First-principles data

rhombohedral KNi2S3 (#166); r2SCAN, of the electrons alone; refractive index: 3.135
rhombohedral barium metaborate (#161); HSE06, of the electrons alone, at long wavelengths; refractive index: 1.607; birefringence: 0.117; vs measured: refractive index = 1.66 (β, single crystal), size of the birefringence = 0.118 (beta)
YbZrO3 (R3c); r2SCAN, of the electrons alone, at long wavelengths; refractive index: 2.952; birefringence: 0.179
K2ZrF6 (C2/c); r2SCAN, of the electrons alone, at long wavelengths; refractive index: 1.500; birefringence: 0.031; vs measured: refractive index = 1.466 (monoclinic, at 589 nm)
rhombohedral BaAl2O(BO3)2 (#155); PBEsol, of the electrons alone, at long wavelengths; refractive index: 1.594; birefringence: 0.085
tetragonal BaHfN2 (#129); r2SCAN, of the electrons alone, at long wavelengths; refractive index: 2.549; birefringence: 0.026
MoTeO6 (Pc); r2SCAN, of the electrons alone, at long wavelengths; refractive index: 2.358; birefringence: 0.273
cubic ThFe4P12 (#204); r2SCAN, of the electrons alone; refractive index: 4.432; birefringence: 0.000
beta-tin difluoride (#19); r2SCAN, of the electrons alone, at long wavelengths; refractive index: 1.800; birefringence: 0.023
Na2PdS2 (Cmc21); r2SCAN, of the electrons alone, at long wavelengths; refractive index: 2.466
rhombohedral Tl2HfF6 (#160); r2SCAN, of the electrons alone, at long wavelengths; refractive index: 1.535; birefringence: 0.031
monoclinic Nd6Ti8O25 (#15); r2SCAN, of the electrons alone, at long wavelengths; refractive index: 2.320; birefringence: 0.012
tetragonal CdZn4Se5 (#119); r2SCAN, of the electrons alone; refractive index: 2.545; birefringence: 0.013
orthorhombic Nd2TiO2Se3 (#20); r2SCAN, of the electrons alone, at long wavelengths; refractive index: 2.830; birefringence: 0.415
orthorhombic CsNa2Li2Cl5 (#38); r2SCAN, of the electrons alone, at long wavelengths; refractive index: 1.542; birefringence: 0.020
Li3AlF6 (R-3); PBEsol, of the electrons alone, at long wavelengths; refractive index: 1.414; birefringence: 0.019; vs measured: Li3AlF6 (Pna21): refractive index = 1.3714
monoclinic CsKLa2O4 (#6); r2SCAN, of the electrons alone, at long wavelengths; refractive index: 1.910; birefringence: 0.111
tetragonal Tl2CaF4 (#139); r2SCAN, of the electrons alone, at long wavelengths; refractive index: 1.814; birefringence: 0.054
trigonal KAg3S2 (#164); r2SCAN, of the electrons alone; refractive index: 2.193; birefringence: 0.298
trigonal sodium hexafluorohafnate(IV) (#150); r2SCAN, of the electrons alone, at long wavelengths; refractive index: 1.392; birefringence: 0.013
HgZn(SeCN)4 (I-4); r2SCAN, of the electrons alone, at long wavelengths; refractive index: 1.903; birefringence: 0.119
NaLi2(BF4)3 (Cmcm); r2SCAN, of the electrons alone, at long wavelengths; refractive index: 1.334; birefringence: 0.002
tetragonal hafnium zirconate (#88); r2SCAN, of the electrons alone, at long wavelengths; refractive index: 2.214; birefringence: 0.120
NaN3 (I4/mcm); r2SCAN, of the electrons alone, at long wavelengths; refractive index: 1.617; birefringence: 0.282; vs measured: NaN3 (R-3m): refractive index = 1.52 (along c), size of the birefringence = 0.36 (at 589 nm)